Simulation summary

When In substituting for Zn in Mg2HgZnTe4 (space group P-4m2) (1 in 4) is calculated with BLYP (remark: doubtful: it includes the strain energy of another functional's geometry), the substitutional energy is 0.52 eV. When the (110) surface of MgRh₂Al (space group P4/mmm) (8.5 Å film) is calculated with r²SCAN+SOC, the work function Φ is 4.45 eV.